Simulation summary

We ran DFT-HSE06 on Bi at the Pd position (site 1 of 2) in Pd$_3$NiSe$_4$ (space group P4$_2$/m) (sublattice concentration 1/12) and found that its mean density of states in a window of roughly ±0.4 eV centred on E$_F$ is 0.147 states/eV per atom.

When Co$_2$NiCu (space group I-4m2) is calculated with PBEsol+DMFT, the calculated band-gap energy is 0.0 eV.

We ran PET-OMAD-S (machine-learned potential) on BaCaWO$_3$F$_4$ (space group Cc) and found that its Voigt–Reuss–Hill shear modulus is 22.14 GPa, its VRH-averaged elastic modulus E is 57.84 GPa, its highest phonon frequency at q = 0 for the cell used in the calculation is 931.0 cm-1, its VRH Poisson's ratio is 0.306, its polycrystalline longitudinal sound velocity is 3.792 km s⁻¹ and its transverse wave speed c$_T$ in a polycrystalline solid is 2.005 km s⁻¹.

When the (010) surface of PtPd$_5$Cu$_6$ (space group Cmmm) (thickness t = 6.3 Å) is calculated with DFT-HSE06, the mean density of states in a window of roughly ±0.2 eV centred on E$_F$ is 0.308 states/eV per atom.

We ran DFT-PBEsol on Fe substituting for In (next to 2 In and 10 Sr) in Sr7In3O2 (space group P2/m) (1 in 6) and found that its mean density of states in a window of roughly ±0.4 eV centred on E$_F$ is 0.580 states/eV per atom, its degree of spin polarisation around E$_F$ is -19.80 %, its net μ$_{spin}$ per cell is 3.226 Bohr magnetons and its maximum site-projected spin moment is 2.969 Bohr magnetons.

We ran HSE12s on a (001) film of Se (about 11 Å thick) and found that its calculated band-gap energy is 0.0 eV.

We ran DFT-HSE06 on the (010) surface of Sc2Ag2SnS6 (space group C2/m) (5.6 Å film) and found that its electron affinity χ is 3.6 eV.

When a neutral O vacancy in Ba3Nb4O12 (space group Im-3m) (38-atom cell) is calculated with DFT-PBEsol (remark: doubtful), the mean density of states in a window of roughly ±0.4 eV centred on E$_F$ is 0.255 states/eV per atom.

When CoPtNi$_2$Al$_4$ (space group P4mm) is calculated with MS-B86bl, the mean density of states in a window of roughly ±0.4 eV centred on E$_F$ is 0.406 states/eV per atom, the degree of spin polarisation around E$_F$ is 8.31 % and the maximum site-projected spin moment is 0.687 Bohr magnetons.

We ran DFT-r2SCAN on HfZr$_6$C$_2$N$_5$ (space group Imm2) and found that its lattice constant a is 3.264 angstrom, its lattice constant b is 4.606 angstrom and its lattice parameter c is 22.86 angstrom.

We ran HSE12s on the (0001) surface of Ag$_2$ZrCl$_6$ (space group R-3) (thickness t = 5.8 Å) and found that its electron affinity χ is 4.2 eV.

We ran r²SCAN+SOC on ZrIrSi (space group Pnma) and found that its mean density of states in a window of roughly ±0.4 eV centred on E$_F$ is 0.499 states/eV per atom.

When Sb substituting for Ti (site 2 of 2) in BaTiO3 (space group C2221) (1 in 6) is calculated with DFT-HSE06 (remark: doubtful: it includes the strain energy of another functional's geometry), the energy of substitution is 6.7 eV.

We ran DFT-PBEsol on the (110) surface of ordered LaGa$_{0.8}$Al$_{0.2}$ (space group P4/mmm) (thickness t = 10.5 Å) and found that its surface energy σ is 0.9 J m-2.

We ran DFT-PBEsol on the (100) surface of scandium digermanide (ScGe$_2$) (space group Cmcm) (thickness t = 5.8 Å) and found that its mean density of states in a window of roughly ±0.2 eV centred on E$_F$ is 0.770 states/eV per atom.

When Ca at the Y position (next to 3 As and 3 Bi) in Y$_6$As$_2$SbBi$_3$ (space group P-1) (sublattice concentration 1/18) is calculated with DFT-r2SCAN, the lattice constant a is 4.330 angstrom, the lattice constant b is 8.727 angstrom, the lattice parameter c is 9.729 angstrom, the average distance from the dopant site to its 6 nearest neighbors is 3.116 angstrom and the relative change in volume per atom is 0.454 %.

When PbGe5SSe5 (space group Pm) is calculated with PET-OMAD-S (machine-learned potential), the mean atomic volume is 23 Å³ per atom.

We ran AM05 on Pt3Cu (space group R-3m) and found that its mean density of states in a window of roughly ±0.2 eV centred on E$_F$ is 1.235 states/eV per atom and its average v$_F$ is 3.955 10⁵ m/s.

When HfTa$_5$W$_6$ (space group Immm) is calculated with DFT (LDA), the calculated band-gap energy is 0.0 eV.

When Sc$_4$CSeS$_2$ (space group I4/mmm) is calculated with PET-OMat-S (machine-learned potential), the mean atomic volume is 17 Å³ per atom.

When the (101) surface of Rb$_2$TeBr$_4$I$_2$ (space group I4/m) (thickness t = 6.4 Å) is calculated with DFT-r2SCAN, the surface energy σ is 0.1 J m-2.

When a sheet of ScBiSb$_2$Se$_6$ (space group Cm) (2 layers thick) is calculated with r²SCAN+rVV10 (remark: doubtful), the VBM depth below vacuum is 5.0 eV.

We ran rVV10 on a sheet of SnSe5 (space group C2/m) (2 layers) and found that its cleavage energy E$_{cl}$ is 0.4 J m-2.

We ran r²SCAN+D3(BJ) on a sheet of MnTa$_2$S$_6$ (space group C2/m) (layer number N = 1) and found that its total magnetic moment per atom is 0.1 Bohr magnetons per atom.

When neutral antisite Sn on the Zn sublattice (next to 2 Sn and 2 Zn) in Sr$_2$Zn$_5$Sn$_3$ (space group P4mm) (30-atom supercell, referenced to the pure elements) is calculated with PET-MAD-S 1.6 (machine-learned potential), the E$_{form}$ is 0.1 eV.

When CdSnAsSb (space group R3m) is calculated with PET-OMat-S (machine-learned potential), the incompressibility is 37 GPa.

When Ta$_3$WC$_3$ (space group R3m) is calculated with MACE-MPA-0 (machine-learned potential), the lowest q = 0 optical phonon frequency ν$_{opt}$ (minus sign if imaginary) is 53.59 cm-1.

When a neutral V_O center (site 1 of 6) in Mg2CuTeO6 (space group P1) (calculated in a cell of 30 atoms) is calculated with DFT-PBEsol, the net μ$_{spin}$ per cell is 3 Bohr magnetons and the maximum site-projected spin moment is 0.611 Bohr magnetons.

When Hf at the vanadium position in B-vanadium(V) oxide (space group C2/c) (25% Hf doping) is calculated with DFT-r2SCAN, the net μ$_{spin}$ per cell is 1 Bohr magnetons and the maximum site-projected spin moment is 0.494 Bohr magnetons.

When a (100) film of FePt$_8$ (t$_{film}$ ≈ 8 Å, surface ∥ parent {110}_cubic, outermost Pt → Ag) is calculated with DFT-PBEsol, the average nearest-neighbor distance is 2.681 angstrom, the thickness between the outermost atoms is 7.068 angstrom and the nearest-neighbor distance between a substituted site and the rest of the film is 2.768 angstrom.

When a neutral Al-site vacancy (site 3 of 3) in ordered Ga$_{0.5}$Al$_{0.5}$As (space group Pm) (calculated in a cell of 48 atoms) is calculated with DFT-PBEsol, the calculated largest eigenvalue gap in the neighborhood of the Fermi level is 0.934 eV and the calculated E$_{LUMO}$ − E$_{HOMO}$ is 0.000 eV.

When S at the O position (site 2 of 4) in KB$_2$TaO$_6$ (space group Pmn2$_1$) (sublattice concentration 1/24) is calculated with DD-r²SCANH, the calculated largest eigenvalue gap in the neighborhood of the Fermi level is 5.736 eV and the calculated E$_{LUMO}$ − E$_{HOMO}$ is 5.736 eV.